Q: What does DFT-r2SCAN give for cubic Pd1 Sb1 (#221)?
A: The enthalpy of formation is -0.2 eV per atom.

Task: estimate the DFT-PBEsol result for orthorhombic Ni2 Rh1 S4 Tl1 (#42) (remark: the magnetic order is undecided).
Answer: largest atom-resolved magnetic moment 0.35 μ_B, magnetization 0.00 T, absolute DOS spin polarization at EF 0.0 % and energy advantage of parallel spin alignment over the best alternative arrangement -1 meV per magnetic atom

Task: estimate the DFT-HSE06 result for Hf2N2S (Immm).
Answer: calculated energy band gap 3.2 eV

Q: What does DFT-r2SCAN give for NaHSe (Pmn21)?
A: The enthalpy of formation is -0.7 eV per atom.
Experimentally, NaHSe (II, R-3m) has a formation enthalpy of -116.3 kJ/mol, or -0.4018 eV/atom.